[HSE06] β-trisilicon tetranitride, Pt at the Si position (PtSi), +1 charge state, S = 1/2, symmetry close to Cs: net spin magnetization summed over all N sites = 0.57 electrons, net spin magnetization summed over all Pt sites = 0.39 electrons, net spin magnetization summed over all Si sites = 0.04 electrons
[rev-vdW-DF2] the reaction C2H5* → CH3CH* + H* on Si-terminated ZrSi2(021) (axes c < a < b) (remark: this method missed its lab check): activation energy from the adsorbed reactant = 1.04 eV
[PBEsol] interstitial C at the (101) twin boundary in NiSi with the MnP structure, area per solute atom of 1.01 nm² (remark: not checked against measurements): E_seg at the most stable site, relative to a bulk NiSi interstitial site (negative = bound) = -1.45 eV
[r2SCAN] monoclinic hafnium(IV) oxide, In–Si defect pair (InHf–SiHf), charge -1, C1 symmetry, local vibrational mode: the 2nd highest of 2, mainly a stretch of O-Si (remark: its lab check passed, but had no case like this; may lie within the host's longitudinal optical band): ν_harm = 862 cm-1, harmonic frequency with the defect's ²⁸Si replaced by ³⁰Si = 856 cm-1, ¹⁸O-labelled mode wavenumber in the harmonic approximation (label replacing one ¹⁶O at 1.66 Å from the Si of the defect) = 838 cm-1
[PBE0-D3(BJ) on r2SCAN+rVV10 geometries] amorphous sp²-bonded BN, reaction B-N + NH3 → B-NH2 + H-N of one molecule with one B-N bond, at one 1.51 Å bond picked for a low transition state and for a low product, with the attacked B bonded to 3 N, and the leaving N to 3 B at angles of 105° and 135° to the bond (remark: not checked against measurements; the glass is a bond-switching model; the molecule is no longer intact at the start): energy of the molecular precursor state relative to the gas-phase molecule plus the empty glass = -1.29 eV
[scalar-relativistic r2SCAN] isolated neutral Ne–Ru atom pair, for the lowest-energy unrestricted determinant found: number of spin-up minus spin-down electrons with the atoms 2 Å apart = 4, number of spin-up minus spin-down electrons with the atoms 2.2 Å apart = 4, number of spin-up minus spin-down electrons with the atoms 2.4 Å apart = 4, number of spin-up minus spin-down electrons with the atoms 2.6 Å apart = 4, number of spin-up minus spin-down electrons with the atoms 2.8 Å apart = 4, number of spin-up minus spin-down electrons with the atoms 3 Å apart = 4
[RPBE on r2SCAN geometries] an extra Ti atom in amorphous Ru70Ta30, relaxed from the largest voids, mean over sites (remark: the same calculation in r2SCAN missed its lab check; a learned potential made the glass; some hops end in hardly any well; single hops understate the barrier to diffusion): activation energy of the lowest-barrier elementary jump = 1.55 eV
[CCSD(T)//ωB97X-D3(BJ)] the gas-phase dissociative electron attachment e⁻ + GaH2Br → GaHBr⁻ + H (remark: not checked against measurements): minimum energy thermochemically required for the reaction at 0 K = 1.23 eV
[ωB97M-V/SMD//B3LYP-D4] the aqueous cleavage of the Si-N bond of Si(NH2)3-NHSiH3 (a cluster model of silicon nitride) by H3PO4, 3 further explicit waters, etchant at 1 mol/L, associative path (remark: this method missed its lab check): ΔG(separated reactants → reactant complex) at 25 °C = -8.9 kJ/mol, G(TS1) − G(separated reactants) for Si–O formation at 25 °C = 7.8 kJ/mol, free-energy difference at 25 °C (first intermediate, an adduct, minus separated reactants) = -37.1 kJ/mol, ΔG‡ of TS2 (2 H transfers) measured from the separated reactants at 25 °C = -17.3 kJ/mol, relative Gibbs energy of the adduct INT2 (25 °C, separated reactants as zero) = -66.6 kJ/mol, free energy of the third transition state (2 hydrogen transfers) relative to the isolated reactants at 25 °C = -9.6 kJ/mol
[rev-vdW-DF2] Mo in place of one Ta atom 4.0 Å below the Al-terminated Al3Ta(110) surface: vertical position of Mo above the clean surface's outermost atoms = -3.99 Å, displacement Δr of Mo from its nominal lattice site = 0.02 Å, Mo–Al nearest-neighbour distance = 2.68 Å, Bader charge of the molybdenum atom = -1.45 e, maximum host-atom displacement = 0.03 Å
[RPBE//rev-vdW-DF2] reaction Co(acac)3(g) + 2 SiH4(g) → CoSi2(s) + 2 CH3CCH(g) + 3 CH2CO(g) + 3 CO(g) + 15/2 H2(g), acac: acetylacetonate (remark: this method missed its lab check, putting depositions too far uphill): electronic reaction energy ΔE_r = 9.54 eV, reaction Gibbs energy at 200 °C with all gaseous species at partial pressures of 1 bar = -0.88 eV, reaction Gibbs energy at 300 °C with all gaseous species at partial pressures of 1 bar = -2.72 eV, reaction Gibbs energy at 400 °C with all gaseous species at partial pressures of 1 bar = -4.57 eV
[r2SCAN] near-interface trivalent silicon (two Si back bonds, one O back bond), Al₂O₃ on Si(001), 0.6 Å deep in Si, interface 2, bottom Si(001)/Al₂O₃ interface (remark: one site in one model; the same calculation in HSE06 failed its lab check): ε(+1/0) − E_VBM, Si = 0.00 eV, ε(0/-1) − E_VBM, Si = 0.28 eV